Task: estimate the HSE06 result for a substitutional arsenic impurity at the carbon site (As_{C}) in 4H-SiC (on the 2b site with 4 Si neighbours at a mean 1.88 Å) (remark: a less sure level; may be too deep; the host's gap may be too narrow; this method missed its lab check).
Answer: transition level above valence band (+1/0) 2.96 eV and transition level below conduction band (+1/0) 0.18 eV
Experiment gives SiC (4H, P63mc) a defect level below the conduction band of 67 meV (for As, donor, hexagonal site, Hall effect).

Task: estimate the r2SCAN result for amorphous In2O3 with one O atom replaced by N (at an O site originally bonded to In at 2.04 Å, In at 2.05 Å, In at 2.10 Å) (remark: a learned potential made the glass; not checked against measurements, and a related check on crystals missed; a single hole may be bound too weakly; one site in one model; may include the glass's own relaxation).
Answer: effective correlation energy U -0.55 eV

Task: estimate the HSE06 on r²SCAN geometries result for an In atom (bonded to 5 O; 2.95 Å from the defect) at interstitial H (charge +1; as a hydroxyl; nearest metals Zn at 2.4 Å, In at 2.6 Å, Zn at 2.6 Å, Zn at 2.8 Å and In at 2.9 Å) in low-density a-InGaZnO4 model with ρ = 5.24 g·cm⁻³ (remark: such values missed their lab check, which had only other elements; a learned potential made the glass).
Answer: quadrupole coupling C_Q of ¹¹⁵In 130 MHz

Q: What does transition-state theory on r²SCAN+rVV10 give for the reaction RuCp2 → C10H9Ru* + H* (by C-H scission, with the H going to the surface's N; RuCp2 = bis(cyclopentadienyl)ruthenium) at a full inhibitor layer of butylphosphonic acid (bound by BuPO3H2 → PC4H10O3* + ½ H2; 5.6 per nm²), less one molecule per cell, on clean TiN (100) facet (1.78 nm² cell, gas at 10 Pa) (remark: not checked against measurements; a structure isn't fully relaxed; from a constrained structure, not a true saddle; the final products' energy is unknown; with estimated vibrations)?
A: The log10 of the net rate per site in s⁻¹, ignoring competing reactions (150 °C) is -50.4, the log10 of the net rate per site in s⁻¹, ignoring competing reactions (250 °C) is -40.7 and the log10 of the net rate per site in s⁻¹, ignoring competing reactions (350 °C) is -34.1.

Q: What does ωB97M-V//ωB97X-D3(BJ) give for gaseous O3 (name: ozone) (remark: spin-contaminated)?
A: The vertical ionization energy is 12.71 eV and the adiabatic electron affinity is 2.39 eV.

Task: estimate the r2SCAN result for Sn on Ga's site in beta-Ga2O3 (space group C2/m) (charge +1, on the Ga site with 6 O at 1.94 to 2.07 Å, atom: O with 2 Ga at 1.86 to 1.98 Å and 1 Sn at 2.03 Å, 2.0 Å from the defect).
Answer: Bader charge of O (ground state) -1.29 e and change in the Bader charge of O (from the perfect crystal) 0.01 e

Task: estimate the r²SCAN+rVV10 with spin–orbit coupling result for an adatom of O on free-standing monolayer MoSi2N4 (remark: an unsure charge correction; such values missed their lab check).
Answer: transition level above valence band (-1/-2) 1.46 eV, transition level below conduction band (-1/-2) 0.44 eV and transition level relative to the vacuum level (-1/-2) -4.01 eV

Q: What does PBE0-D3(BJ) give for the gas-phase reaction Al(CH3CH(CH2)CH3)2Cp → AlH(CH3CH(CH2)CH3)Cp + CH3C(CH2)CH3 (remark: the same calculation in ωB97M-V missed its lab check on main-group barriers)?
A: The activation enthalpy at 298 K (one step) is 128.1 kJ/mol and the activation entropy at 298 K and 1 bar (one step) is -6 J/(mol K).

Q: What does ωB97M-V//ωB97X-D3(BJ) give for the gas-phase dissociation RhCp(OH2) → Rh(OH2) + Cp (remark: not checked against measurements; a ground state's spin is unsure)?
A: The bond dissociation energy at 0 K is 3.29 eV.

Task: estimate the transition-state theory on r²SCAN+rVV10 result for the reaction GaMe3 → C3H8Ga* + H* (by C-H scission; GaMe3 = trimethylgallium) at a full inhibitor layer of (dimethylamino)trimethylsilane (bound by SiMe3(NMe2) → SiC5H14N* + ½ H2; 2.0 per nm²) on bare Mo(110) (1.54 nm² cell, gas at 10 Pa) (remark: not checked against measurements; from a constrained structure, not a true saddle; other bonds change too; the inhibitors move aside, over an unknown barrier; the top may be a constrained point on the way into the layer; with estimated vibrations).
Answer: log10 of the net rate per site in s⁻¹, ignoring competing reactions (150 °C) -3.5, log10 of the net rate per site in s⁻¹, ignoring competing reactions (250 °C) -2.8 and log10 of the net rate per site in s⁻¹, ignoring competing reactions (350 °C) -2.3

Task: estimate the r2SCAN result for an O atom (bonded to 2 Ga and 2 Zn; 3.59 Å from the defect) at an O vacancy holding one H (charge -1; as H on metal; the missing O was bonded to 2 In and 2 Ga; nearest metals In at 2.0 Å, In at 2.3 Å, Ga at 2.3 Å, Ga at 2.3 Å and In at 2.9 Å) in amorphous InGaZnO_x (In/Ga/Zn molar ratio 3/2/1) (remark: such values missed their lab check; a learned potential made the glass; it may ionize in a larger cell; metals trap two of the electrons, and in HSE06 such forms are almost never as stable as charge +1).
Answer: quadrupole coupling C_Q of ¹⁷O 2.28 MHz and field-gradient asymmetry η 0.31

Task: estimate the PBEsol + non-self-consistent spin-orbit coupling on rescaled r²SCAN geometries result for a free-standing 0.67 nm thick (110) film of W (space group Im-3m) (3 atomic layers, with 7 N atoms/nm² adsorbed in an ordered layer on the top face, 300 K, current along [1-1-1]) (remark: not checked against measurements).
Answer: ballistic conductance per width (Fermi level shifted by -0.2 eV) 7.66 G₀/nm, ballistic conductance per width (Fermi level shifted by -0.1 eV) 7.97 G₀/nm, ballistic conductance per width (Fermi level shifted by +0.1 eV) 6.93 G₀/nm and ballistic conductance per width (Fermi level shifted by +0.2 eV) 6.98 G₀/nm